At the HSE12 level, HfZr2SSe5 (P3m1) shows a theoretical smallest direct gap of 1.982 eV. At the HSE level, Zn7S3Te4 (R3m) shows a theoretical smallest direct gap of 1.265 eV.